Simulation summary

PbSi2Ge3 (C222_1, No. 20) | GGA-PBEsol | ΔHf: 0.14 eV atom⁻¹
ordered In0.2Ga0.8P0.6Sb0.4 (Imm2, No. 44) | r2SCAN meta-GGA | ΔHf: -0.30 eV atom⁻¹
C3Br3N3 (C2/c, No. 15), cell parameters taken from C3Cl3N3 | DFT-LDA (remark: doubtful) | harmonic mean of the directional hole effective masses: 1.382 m0
CdI2-type HfS2 | HSE12 | calculated smallest valence-to-conduction band gap at the same k-point: 3.123 eV | harmonic mean of the directional hole effective masses: 0.788 m0